clean Al(100) surface after uptake of 3.1 I atoms/nm², A = 1.27 nm² per surface cell by r2SCAN+rVV10 (remark: a rebuilt layer, which a real surface needn't reach; from a provisional projection) => ICOHP(I-Al), mean for added I bonded to 2 Al -3.38 eV, avg. I-Al bond order from ICOBI, added I on 2 Al 0.57